Relaxed structures from a DFT study of an O vacancy near the interface of Hf0.5Zr0.5O2/SiO2 on Si(001)

They can include metastable forms and reference structures, such as a clean host or a free molecule. Learned potentials proposed many of the starting structures, and made any amorphous part.

A periodic cell (H4Hf17O129Si122Zr16, charge +2), relaxed in r2SCAN:
288
Lattice="10.8885 0 0 0 10.8885 0 1.0861 -0.355 38.0228" pbc="T T T"
O 2.848 2.735 0.073
O 8.314 8.105 0.149
Si 4.027 3.861 0.265
Si 9.451 9.267 0.278
Si 1.601 1.729 0.405
Si 2.003 7.055 0.395
Si 4.097 9.385 0.389
Si 7.202 6.966 0.494
Si 7.51 1.805 0.605
Si 9.18 3.582 0.592
Si 0.24 8.158 1.545
Si 2.836 0.056 1.594
Si 5.666 2.8 1.647
Si 8.488 0.023 1.727
Si 3.038 5.467 1.715
Si 5.632 8.204 1.719
Si 0.11 2.775 1.827
Si 8.319 5.393 1.789
Si 4.267 1.392 2.963
Si 9.784 6.807 2.994
Si 1.534 9.55 2.986
Si 7.026 9.58 3.037
Si 6.927 4.122 3.148
Si 1.56 4.169 3.056
Si 4.35 6.818 3.116
Si 9.796 1.312 3.183
Si 5.629 0.046 4.368
Si 8.354 2.725 4.423
Si 2.928 2.756 4.362
Si 0.22 5.507 4.428
Si 2.917 8.208 4.368
Si 8.403 8.184 4.359
Si 0.267 -0.029 4.483
Si 5.653 5.49 4.524
Si 4.285 9.566 5.747
Si 1.61 1.397 5.778
Si 6.982 1.386 5.762
Si 4.251 4.105 5.782
Si 9.733 4.115 5.759
Si 1.571 6.871 5.764
Si 7.06 6.861 5.796
Si 9.736 9.524 5.776
Si 2.956 0.046 7.144
Si 8.366 0.027 7.093
Si 0.217 2.758 7.115
Si 5.638 2.757 7.117
Si 2.915 5.502 7.114
Si 8.398 5.478 7.148
Si 0.208 8.189 7.142
Si 5.664 8.222 7.121
Si 4.317 1.41 8.506
Si 9.716 1.396 8.456
Si 6.996 4.116 8.475
Si 1.564 4.152 8.47
Si 4.294 6.843 8.473
Si 9.747 6.844 8.518
Si 1.57 9.561 8.479
Si 7.032 9.581 8.482
Si 11.058 0.017 9.806
Si 5.702 0.059 9.847
Si 8.345 2.747 9.827
Si 2.959 2.825 9.812
Si 5.651 5.484 9.841
Si 2.952 8.217 9.836
Si 11.104 5.485 9.862
Si 8.371 8.216 9.857
Si 1.56 1.426 11.043
Si 9.677 4.136 11.164
Si 1.587 6.863 11.2
Si 6.989 6.859 11.201
Si 4.361 9.571 11.174
Si 9.706 9.581 11.245
Si 7.027 1.402 11.264
Si 4.319 4.147 11.251
Si 2.982 0.141 12.359
Si 11.05 2.708 12.392
Si 5.684 2.778 12.635
Si 8.346 5.518 12.556
Si 2.969 5.558 12.585
Si 5.681 8.215 12.618
Si 11.111 8.222 12.555
Si 8.33 0.011 12.672
Si 1.51 4.093 13.669
Si 1.682 9.665 13.693
Si 4.281 1.367 13.902
Si 9.776 1.392 13.897
Si 9.729 6.88 13.924
Si 7.021 4.174 14.006
Si 4.259 6.945 14.045
Si 6.997 9.539 14.129
Si 2.614 2.576 15.011
Si 10.936 5.242 15.046
Si 0.564 0.255 15.086
Si 8.735 3.039 15.174
Si 3.292 8.826 15.163
Si 5.093 10.457 15.212
Si 5.87 5.802 15.314
Si 8.224 7.919 15.442
O 1.572 1.446 15.601
O 9.854 4.145 15.696
O 7.06 6.824 15.77
H 0.839 5.876 16.127
O 3.059 3.46 16.321
O 8.166 2.293 16.527
O 11.147 10.268 16.455
H 5.354 -0.013 16.622
O 2.496 8.713 16.636
O 5.205 5.403 16.76
O 8.859 8.194 16.962
Si 1.246 9.398 17.41
Si 2.577 3.505 17.852
Si 7.908 2.778 18.033
O 1.077 4.142 18.017
O 9.962 5.995 17.985
O 6.483 3.542 18.091
Si 9.78 7.593 18.147
O 11.24 8.268 18.14
Si 5.33 4.673 18.172
O 2.522 1.994 18.393
O 9.251 3.56 18.541
O 3.822 4.234 18.632
Si 10.511 4.599 18.591
O 1.828 10.34 18.593
O 7.673 1.524 19.012
Si 1.925 0.863 19.329
O 5.908 5.623 19.376
O 9.122 7.863 19.653
O 11.333 1.383 19.855
O 6.67 10.256 20.125
O 10.781 4.831 20.183
Si 7.539 0.719 20.374
O 2.866 0.709 20.634
O 9.075 0.363 20.837
Si 6.36 5.295 20.885
Si 10.433 1.147 21.152
O 7.853 4.765 21.222
Si 9.348 8.102 21.23
Hf 6.087 8.902 21.388
O 5.312 4.223 21.566
O 6.284 6.766 21.612
O 6.942 1.526 21.658
O 10.444 9.146 21.665
Zr 9.815 4.601 21.806
O 3.401 5.961 21.789
O 4.205 8.496 22.033
O 7.967 8.565 22.03
O 10.068 2.505 22.059
O 9.54 6.723 22.13
O 2.805 3.345 22.229
O 11.362 0.482 22.341
Si 3.913 4.51 22.288
O 1.613 7.799 22.275
Hf 2.745 1.174 22.505
Si 3.113 7.385 22.478
O 5.93 10.184 22.882
O 11.359 4.903 23.229
Zr 0.748 9.342 23.223
Zr 7.678 6.75 23.3
O 2.647 10.137 23.297
Hf 6.546 1.18 23.54
O 4.495 1.435 23.483
O 1.573 2.003 23.912
O 8.922 5.004 23.89
O 6.477 5.194 23.934
O 3.897 4.707 23.962
Hf 10.442 1.679 24.093
O 3.422 7.405 24.159
O 8.383 2.058 24.253
Hf 1.891 3.968 24.299
O 6.003 7.823 24.278
Zr 4.472 9.5 24.255
O 10.652 -0.178 24.798
Zr 10.502 6.124 24.787
O 11.539 7.947 24.825
O 8.773 7.5 24.859
O 6.028 2.741 24.96
Hf 5.08 6.184 24.996
Zr 7.678 3.901 25.116
O 6.127 -0.108 25.28
O 3.479 0.123 25.426
O 10.955 3.174 25.407
Zr 4.278 1.933 25.619
O 1.44 5.581 25.579
O 2.715 3.078 26.017
Hf 2.258 7.389 26.156
O 6.749 5.821 26.339
O 3.906 8.754 26.297
O 9.673 5.8 26.596
O 3.879 6.014 26.575
O 8.61 9.699 26.736
Hf 8.401 7.528 26.861
Hf 10.579 10.385 26.872
O 1.557 0.729 27.128
O 9.968 1.401 27.116
O 7.775 3.503 27.075
O 1.385 9.108 27.061
Zr 6.677 10.376 27.156
Hf 0.938 2.627 27.268
O 4.793 1.064 27.386
Zr 3.166 10.363 27.358
O 6.622 8.37 27.569
O 10.074 7.765 28.003
Zr 6.63 4.947 28.176
O 1.995 6.843 28.168
O 4.952 3.706 28.251
O 10.358 3.812 28.289
O 7.259 0.991 28.374
Hf 8.886 2.38 28.493
O 2.237 3.629 28.464
Zr 3.347 5.334 28.547
O 8.097 6.201 28.721
Hf 10.012 5.736 28.864
O 5.078 10.009 28.92
O 10.523 10.243 28.939
Zr 5.606 2.043 29.136
O 5.206 6.242 29.053
Zr 11.655 8.439 29.153
O 2.499 9.7 29.3
O 11.729 1.793 29.507
O 7.302 3.427 29.519
Hf 5.782 8.12 29.45
O 3.836 1.389 29.915
O 11.09 6.781 30.203
O 9.181 1.776 30.384
Hf 2.327 2.806 30.363
O 7.407 8.29 30.43
O 2.999 4.918 30.456
Zr 10.819 0.381 30.723
Hf 3.684 10.323 30.664
O 9.553 4.594 30.798
O 4.605 8.558 31.044
O 11.495 9.257 31.065
O 5.806 2.483 31.277
O 1.998 0.769 31.633
Zr 7.908 3.164 31.572
O 1.036 3.606 31.736
Si 10.561 4.423 32.045
Si 7.698 8.363 32.024
O 7.06 4.906 32.127
O 3.447 3.21 32.217
O 2.421 7.134 32.283
O 9.125 7.72 32.294
Hf 11.105 7.756 32.337
O 7.482 9.904 32.429
O 9.863 0.164 32.479
Si 4.834 2.488 32.597
Zr 2.529 5.092 32.585
O 11.223 5.713 32.74
O 3.132 9.738 32.735
O 7.687 1.63 32.769
O 6.481 7.538 32.81
O 4.303 0.949 32.869
O 4.725 5.88 33.047
Si 8.373 0.206 33.099
Si 2.745 0.392 33.068
O 9.71 3.516 33.127
Hf 4.049 7.874 33.077
Si 6.379 5.892 33.184
O 5.448 3.219 33.906
O 11.16 8.7 34.038
O 1.928 0.739 34.366
O 2.435 5.185 34.522
O 7.187 5.792 34.581
O 8.206 0.006 34.7
Si 9.957 3.383 34.818
O 3.384 7.592 34.897
O 11.494 2.834 35.098
O 3.472 2.506 35.344
O 8.755 2.459 35.322
O 9.624 4.873 35.322
O 9.243 7.432 35.31
Si 1.946 1.92 35.511
Si 5.098 2.765 35.469
Si 10.723 8.123 35.489
O 6.165 1.529 35.636
Si 8.48 6.023 35.568
Si 2.418 6.435 35.567
Si 7.775 1.206 35.704
O 11.794 6.951 35.799
O 5.424 3.816 36.66
O 10.804 9.225 36.688
O 1.866 1.242 36.967
O 2.854 5.881 37.011
O 7.867 5.963 37.057
O 8.146 0.773 37.189
H 5.821 9.592 37.188
H 10.718 3.625 37.262
O 4.096 7.894 37.928

A periodic cell (H4Hf17O129Si122Zr16, charge +2), relaxed in r2SCAN:
288
Lattice="10.8885 0 0 0 10.8885 0 1.0861 -0.355 38.0228" pbc="T T T"
O 2.855 2.725 0.081
O 8.326 8.104 0.166
Si 4.034 3.85 0.274
Si 9.463 9.265 0.29
Si 1.609 1.717 0.413
Si 2.016 7.05 0.401
Si 4.109 9.381 0.396
Si 7.213 6.968 0.518
Si 7.517 1.799 0.616
Si 9.188 3.577 0.602
Si 2.848 0.051 1.604
Si 0.255 8.156 1.553
Si 8.501 0.022 1.738
Si 5.676 2.799 1.659
Si 3.051 5.463 1.722
Si 5.642 8.207 1.733
Si 0.122 2.772 1.833
Si 8.333 5.39 1.801
Si 4.279 1.39 2.972
Si 9.799 6.806 3.002
Si 1.547 9.548 2.997
Si 7.039 9.582 3.048
Si 1.572 4.168 3.061
Si 4.361 6.817 3.125
Si 9.809 1.313 3.193
Si 6.938 4.122 3.158
Si 5.644 0.05 4.378
Si 8.368 2.727 4.432
Si 2.941 2.758 4.369
Si 0.235 5.509 4.435
Si 2.931 8.209 4.378
Si 8.418 8.185 4.365
Si 0.282 -0.027 4.491
Si 5.667 5.492 4.534
Si 1.625 1.401 5.785
Si 6.997 1.39 5.771
Si 4.264 4.107 5.79
Si 9.748 4.119 5.765
Si 1.585 6.873 5.772
Si 7.075 6.866 5.803
Si 9.75 9.526 5.783
Si 4.3 9.569 5.754
Si 8.382 0.031 7.099
Si 0.233 2.765 7.122
Si 5.654 2.762 7.124
Si 2.93 5.507 7.122
Si 0.224 8.194 7.148
Si 5.681 8.228 7.128
Si 2.973 0.052 7.15
Si 8.415 5.484 7.154
Si 4.334 1.416 8.514
Si 9.733 1.402 8.459
Si 7.012 4.123 8.478
Si 1.58 4.158 8.478
Si 9.765 6.849 8.525
Si 4.31 6.851 8.477
Si 1.586 9.569 8.481
Si 7.047 9.589 8.49
Si 11.079 0.028 9.809
Si 2.978 2.833 9.819
Si 8.363 2.755 9.828
Si 5.667 5.492 9.841
Si 2.97 8.23 9.838
Si 5.718 0.069 9.859
Si 11.124 5.493 9.872
Si 8.39 8.226 9.86
Si 1.582 1.434 11.052
Si 9.696 4.137 11.168
Si 1.611 6.877 11.203
Si 7.005 6.868 11.197
Si 4.372 9.584 11.185
Si 9.727 9.593 11.243
Si 7.046 1.419 11.269
Si 4.338 4.158 11.257
Si 2.999 0.157 12.38
Si 11.074 2.716 12.401
Si 8.358 5.522 12.547
Si 5.703 2.794 12.645
Si 2.994 5.575 12.589
Si 5.696 8.222 12.615
Si 11.136 8.24 12.553
Si 8.355 0.028 12.668
Si 1.532 4.117 13.67
Si 1.699 9.677 13.714
Si 4.3 1.392 13.923
Si 9.805 1.396 13.905
Si 9.745 6.887 13.894
Si 7.038 4.194 14.017
Si 4.286 6.955 14.058
Si 7.01 9.558 14.105
Si 2.634 2.615 15.029
Si 10.95 5.265 15.04
Si 0.596 0.273 15.116
Si 8.76 3.054 15.16
Si 3.321 8.836 15.17
Si 5.118 10.471 15.215
Si 5.897 5.825 15.345
Si 8.245 7.942 15.387
O 1.593 1.482 15.601
O 9.873 4.163 15.687
O 7.092 6.852 15.781
H 0.844 5.903 16.125
O 3.035 3.495 16.358
O 8.188 2.3 16.504
O 11.228 10.322 16.514
H 5.397 -0.013 16.625
O 2.539 8.711 16.646
O 5.241 5.45 16.81
O 8.94 8.27 16.859
Si 1.325 9.427 17.449
Si 2.542 3.533 17.887
Si 7.906 2.791 18.002
O 6.44 3.485 18.042
O 9.965 6.077 17.985
O 1.055 4.198 18.067
Si 9.8 7.684 18.093
Si 5.325 4.642 18.182
O 11.276 8.321 18.165
O 2.478 2.03 18.444
O 9.197 3.657 18.497
Si 10.472 4.67 18.597
O 1.976 10.338 18.625
O 3.812 4.244 18.655
O 7.749 1.545 18.994
Si 1.936 0.862 19.375
O 5.931 5.506 19.449
O 9.038 8.034 19.521
O 11.276 1.235 19.792
O 6.58 10.334 20.015
O 10.668 4.869 20.203
Si 7.492 0.735 20.341
O 2.831 0.812 20.723
O 8.99 0.336 20.871
Si 6.293 5.24 20.977
Si 10.388 1.085 21.107
Si 9.211 8.155 21.115
O 4.014 8.32 21.096
Hf 5.898 8.908 21.153
O 7.608 4.388 21.46
O 3.26 5.9 21.532
O 6.845 1.616 21.554
O 5.182 4.146 21.678
O 6.229 6.699 21.675
O 10.353 9.073 21.693
O 10.077 2.503 21.926
Zr 9.758 4.595 21.852
O 9.31 6.688 21.856
O 7.823 8.604 21.91
Si 3.141 7.428 22.101
O 2.617 3.346 22.215
Si 3.671 4.535 22.217
O 1.602 7.797 22.188
O 11.257 0.438 22.34
Hf 2.869 1.163 22.617
O 5.498 9.994 22.674
Hf 6.465 2.86 22.97
Zr 0.783 9.331 23.138
O 11.305 4.907 23.23
O 2.69 10.103 23.218
Zr 7.662 6.959 23.314
O 4.636 1.888 23.418
O 3.729 7.488 23.709
O 8.908 5.292 23.791
O 1.486 1.96 23.87
O 3.758 4.8 23.86
O 6.503 5.144 23.871
Hf 10.353 1.71 23.978
O 8.387 2.649 23.977
Hf 1.841 3.909 24.327
Zr 4.599 9.538 24.33
O 6.118 7.819 24.457
Zr 10.517 6.208 24.726
O 10.485 -0.109 24.79
O 0.746 7.965 24.767
Hf 5.036 6.169 24.88
O 8.863 7.661 24.852
O 6.14 3.032 25.142
O 3.497 0.272 25.27
Zr 7.922 4.238 25.328
O 10.92 3.15 25.393
O 6.008 10.599 25.467
Zr 4.509 1.992 25.626
O 1.359 5.554 25.627
O 2.81 3.034 25.936
Hf 2.189 7.382 26.215
O 3.706 8.767 26.218
O 9.373 5.626 26.323
O 6.694 5.821 26.348
O 3.838 6.053 26.475
Hf 8.34 7.49 26.837
O 8.584 9.641 26.838
Hf 10.468 10.437 26.82
O 1.431 0.761 26.989
O 1.242 9.131 27.038
Zr 3.006 10.463 27.147
O 9.907 1.445 27.178
Hf 0.887 2.668 27.249
O 7.813 3.547 27.203
Zr 6.65 10.35 27.265
O 4.707 0.977 27.445
O 6.563 8.336 27.622
O 10.114 7.548 27.903
Zr 6.592 4.916 28.219
O 2.016 6.874 28.19
O 4.94 3.657 28.27
O 10.371 3.888 28.305
O 7.268 1.07 28.372
O 2.253 3.603 28.41
Zr 3.349 5.324 28.526
Hf 8.874 2.417 28.575
O 8.061 6.198 28.717
O 10.489 10.203 28.945
Hf 9.957 5.738 29.016
O 5.169 6.232 29.047
Zr 11.66 8.471 29.114
O 2.606 9.696 29.145
Zr 5.591 1.985 29.194
O 5.357 10.122 29.252
O 11.704 1.79 29.465
Hf 5.821 8.1 29.532
O 7.27 3.44 29.605
O 3.798 1.405 29.959
O 11.065 6.851 30.24
Hf 2.302 2.811 30.341
O 2.929 4.926 30.414
O 9.197 1.811 30.464
O 7.443 8.168 30.513
Hf 3.711 10.285 30.611
Zr 10.823 0.373 30.726
O 9.537 4.629 30.857
O 4.527 8.457 31.037
O 11.605 9.277 31.038
O 5.809 2.442 31.32
O 1.955 0.788 31.633
Zr 7.883 3.152 31.635
O 1.019 3.606 31.744
Si 10.559 4.427 32.095
Si 7.715 8.332 32.101
O 3.453 3.24 32.184
O 7.047 4.907 32.167
O 2.411 7.129 32.31
Hf 11.147 7.784 32.339
O 9.161 7.737 32.37
O 9.851 0.088 32.461
O 7.461 9.881 32.455
Si 4.809 2.487 32.613
Zr 2.526 5.094 32.596
O 3.139 9.742 32.71
O 7.703 1.605 32.815
O 11.226 5.729 32.755
O 4.267 0.967 32.9
O 6.479 7.534 32.885
Si 2.721 0.388 33.049
Si 8.375 0.171 33.118
O 4.712 5.88 33.069
Hf 4.041 7.882 33.097
O 9.709 3.518 33.168
Si 6.364 5.882 33.232
O 5.434 3.218 33.918
O 11.193 8.693 34.062
O 1.914 0.721 34.362
O 2.424 5.174 34.53
O 7.184 5.769 34.621
O 8.232 -0.019 34.723
Si 9.962 3.373 34.858
O 3.367 7.585 34.911
O 11.498 2.818 35.121
O 8.76 2.443 35.349
O 9.245 7.425 35.325
O 3.472 2.483 35.353
O 9.627 4.864 35.36
Si 1.948 1.891 35.518
Si 5.098 2.744 35.478
Si 10.729 8.113 35.503
O 6.171 1.51 35.629
Si 8.484 6.016 35.597
Si 2.409 6.422 35.581
Si 7.781 1.186 35.717
O 11.786 6.93 35.824
O 5.431 3.796 36.666
O 10.812 9.219 36.698
O 1.876 1.215 36.975
O 2.864 5.87 37.02
O 7.87 5.965 37.085
O 8.137 0.759 37.207
H 5.831 9.588 37.195
H 10.729 3.621 37.273
O 4.109 7.889 37.932

A periodic cell (H4Hf17O129Si122Zr16), relaxed in r2SCAN:
288
Lattice="10.8885 0 0 0 10.8885 0 1.0861 -0.355 38.0228" pbc="T T T"
O 2.86 2.732 0.124
O 8.326 8.116 0.195
Si 4.04 3.856 0.27
Si 9.474 9.267 0.261
Si 1.606 1.722 0.393
Si 2.024 7.048 0.376
Si 4.119 9.389 0.411
Si 7.221 6.962 0.494
Si 7.522 1.798 0.572
Si 9.195 3.578 0.592
Si 0.257 8.148 1.537
Si 2.843 0.055 1.606
Si 5.684 2.789 1.645
Si 8.5 0.022 1.714
Si 3.047 5.463 1.718
Si 5.648 8.193 1.733
Si 0.118 2.761 1.832
Si 8.33 5.384 1.796
Si 4.282 1.386 2.969
Si 9.8 6.8 2.995
Si 1.543 9.537 2.993
Si 7.045 9.576 3.04
Si 1.571 4.159 3.059
Si 4.357 6.81 3.125
Si 9.799 1.303 3.187
Si 6.938 4.11 3.153
Si 5.641 0.035 4.377
Si 2.94 2.747 4.371
Si 8.362 2.715 4.435
Si 0.229 5.495 4.435
Si 2.925 8.198 4.382
Si 8.416 8.174 4.365
Si 0.271 -0.042 4.489
Si 5.66 5.476 4.532
Si 1.617 1.384 5.787
Si 6.991 1.374 5.778
Si 4.261 4.093 5.799
Si 9.743 4.104 5.772
Si 7.069 6.849 5.804
Si 1.578 6.856 5.779
Si 9.744 9.51 5.792
Si 4.295 9.556 5.76
Si 8.371 0.011 7.112
Si 0.224 2.743 7.13
Si 5.647 2.744 7.137
Si 2.92 5.485 7.134
Si 5.672 8.206 7.136
Si 2.962 0.033 7.16
Si 8.404 5.465 7.164
Si 0.215 8.173 7.162
Si 4.322 1.399 8.527
Si 9.725 1.378 8.475
Si 1.568 4.133 8.494
Si 7.007 4.1 8.499
Si 4.301 6.827 8.491
Si 9.751 6.826 8.541
Si 1.578 9.546 8.5
Si 7.033 9.567 8.506
Si 11.066 0.001 9.831
Si 2.961 2.806 9.843
Si 5.697 0.045 9.876
Si 8.357 2.725 9.853
Si 5.654 5.467 9.862
Si 11.106 5.464 9.891
Si 2.958 8.198 9.859
Si 8.374 8.201 9.881
Si 1.568 1.402 11.083
Si 9.691 4.103 11.201
Si 1.593 6.843 11.227
Si 6.986 6.845 11.224
Si 4.352 9.558 11.208
Si 7.033 1.383 11.29
Si 4.319 4.135 11.279
Si 9.715 9.563 11.271
Si 2.964 0.104 12.421
Si 11.075 2.684 12.448
Si 2.973 5.547 12.626
Si 8.337 5.488 12.566
Si 5.676 8.207 12.645
Si 11.119 8.202 12.586
Si 8.338 -0.01 12.7
Si 5.68 2.758 12.658
Si 1.544 4.068 13.736
Si 1.661 9.636 13.781
Si 4.286 1.34 13.935
Si 9.785 1.36 13.937
Si 9.731 6.839 13.919
Si 7.001 4.168 14.025
Si 4.244 6.964 14.082
Si 7.006 9.512 14.156
Si 2.638 2.536 15.089
Si 10.939 5.22 15.074
Si 0.546 0.219 15.194
Si 8.719 3.022 15.168
Si 5.84 5.803 15.338
Si 3.283 8.839 15.271
Si 5.113 10.443 15.252
Si 8.242 7.87 15.446
O 1.571 1.417 15.622
O 9.841 4.124 15.679
O 7.062 6.794 15.781
H 0.832 5.865 16.153
O 3.088 3.305 16.449
O 8.129 2.258 16.483
H 5.396 -0.004 16.648
O 11.187 10.309 16.61
O 5.1 5.458 16.751
O 2.526 8.789 16.761
O 8.939 8.134 16.916
Si 1.275 9.441 17.597
O 6.466 3.623 17.938
Si 7.835 2.765 17.988
Si 2.575 3.402 17.982
O 1.052 4.012 18.032
O 10.023 5.939 17.98
Si 5.286 4.705 18.162
Si 9.799 7.535 18.164
O 11.243 8.26 18.212
O 9.212 3.493 18.487
Si 10.49 4.514 18.617
O 2.601 1.949 18.661
O 3.801 4.247 18.661
O 1.859 10.339 18.812
O 7.425 1.506 18.884
O 5.885 5.636 19.347
O 9 7.787 19.578
Si 2.007 0.833 19.658
O 6.609 10.13 19.963
O 11.418 1.379 20.101
Si 7.471 0.602 20.202
O 10.738 4.734 20.195
O 9.06 0.341 20.462
Si 6.355 5.257 20.857
O 2.912 0.664 20.98
O 7.82 4.624 21.068
Si 10.272 1.107 21.185
Si 9.249 8.069 21.159
Hf 5.998 8.818 21.291
O 5.278 4.201 21.501
O 6.343 6.738 21.549
O 10.46 9.014 21.453
O 6.978 1.338 21.552
Zr 9.718 4.57 21.817
O 3.306 5.839 21.75
O 4.119 8.357 21.916
O 7.912 8.64 21.981
O 9.861 2.47 22.063
O 9.376 6.687 22.052
O 2.836 3.22 22.28
Si 3.9 4.43 22.287
O 1.531 7.697 22.251
Si 3.03 7.272 22.437
O 10.795 0.31 22.492
O 5.727 10.14 22.727
Hf 3.064 1.111 22.924
O 11.29 4.873 23.173
Zr 11.513 9.266 23.156
O 2.481 10.03 23.275
Hf 6.596 0.962 23.441
Zr 7.619 6.835 23.371
O 4.98 2.01 23.655
O 1.432 1.873 23.776
O 6.456 5.188 23.774
O 3.841 4.655 23.945
O 8.867 5.05 23.922
Hf 10.318 1.598 24.118
O 3.388 7.292 24.104
Hf 1.808 3.882 24.209
O 5.938 7.773 24.219
Zr 4.377 9.367 24.211
O 8.149 2.08 24.31
Zr 10.488 6.109 24.793
O 8.808 7.574 24.842
O 11.517 7.905 24.764
O 10.531 -0.228 24.855
O 3.603 0.388 25.036
Hf 5.053 6.03 24.992
Zr 7.586 3.946 25.082
O 6.226 -0.139 25.194
O 10.909 3.182 25.329
O 1.448 5.553 25.496
Zr 4.344 2.225 25.737
O 5.675 3.871 25.867
O 2.591 3.1 25.977
Hf 2.2 7.381 26.106
O 3.768 8.805 26.138
O 6.859 6.075 26.243
O 9.778 5.94 26.641
O 3.861 6.06 26.588
Hf 8.343 7.587 26.85
O 8.542 9.719 26.756
O 1.395 0.798 26.948
Hf 10.459 10.415 26.887
O 7.989 3.666 27.009
O 1.254 9.131 26.966
Zr 3.034 10.534 26.982
O 9.907 1.473 27.088
Zr 6.568 10.452 27.146
Hf 0.886 2.717 27.226
O 4.818 0.957 27.36
O 6.534 8.454 27.599
Zr 6.525 4.89 27.938
O 1.934 6.87 28.124
O 9.987 7.866 28.099
O 7.311 1.105 28.263
O 10.384 3.904 28.301
O 2.243 3.692 28.428
O 4.882 3.68 28.435
Hf 8.881 2.465 28.477
Zr 3.347 5.407 28.557
O 8.013 6.156 28.622
Hf 9.947 5.83 28.847
O 5.221 6.27 28.972
O 2.684 9.725 29.012
O 10.559 10.31 28.975
Zr 11.704 8.501 29.078
Zr 5.623 1.959 29.17
O 5.444 10.231 29.376
O 0.883 1.833 29.46
O 7.279 3.459 29.466
Hf 5.854 8.129 29.484
O 3.811 1.429 29.935
O 11.072 6.888 30.212
Hf 2.36 2.865 30.307
O 9.227 1.857 30.387
O 2.938 5.02 30.463
O 7.466 8.144 30.493
Hf 3.724 10.291 30.521
Zr 10.878 0.448 30.703
O 9.539 4.654 30.814
O 4.498 8.422 30.969
O 11.716 9.326 31.016
O 5.837 2.517 31.299
Zr 7.907 3.215 31.5
O 2.01 0.837 31.642
O 1.044 3.638 31.716
Si 10.575 4.464 32.028
Si 7.734 8.383 32.063
O 3.482 3.293 32.186
O 7.094 4.947 32.157
O 2.414 7.174 32.322
Hf 11.167 7.815 32.252
O 9.876 0.13 32.436
O 9.183 7.821 32.378
O 7.47 9.942 32.384
Si 4.852 2.562 32.596
Zr 2.518 5.13 32.554
O 11.235 5.761 32.718
O 3.251 9.801 32.706
O 7.749 1.687 32.754
O 6.511 7.588 32.879
Si 8.386 0.237 33.04
Si 2.805 0.439 33.027
O 4.331 1.06 32.964
Hf 4.07 7.916 33.038
O 9.758 3.553 33.138
O 4.75 5.921 33.051
Si 6.397 5.93 33.199
O 5.458 3.299 33.922
O 11.241 8.688 34.031
O 1.982 0.744 34.353
O 2.447 5.197 34.52
O 7.213 5.812 34.605
O 8.221 0.032 34.657
Si 9.995 3.402 34.796
O 3.419 7.616 34.896
O 11.522 2.836 35.12
O 8.802 2.476 35.336
O 9.288 7.441 35.339
O 3.496 2.531 35.393
O 9.661 4.879 35.354
Si 1.978 1.916 35.489
Si 5.119 2.797 35.454
Si 2.459 6.453 35.54
Si 10.779 8.124 35.461
O 6.198 1.571 35.629
Si 8.518 6.032 35.562
Si 7.805 1.228 35.66
O 11.843 6.97 35.854
O 5.44 3.82 36.687
O 10.821 9.226 36.685
O 1.89 1.238 36.962
O 2.909 5.887 36.996
O 7.902 5.97 37.065
O 8.16 0.777 37.16
H 5.852 9.605 37.221
H 10.762 3.643 37.282
O 4.118 7.902 37.959
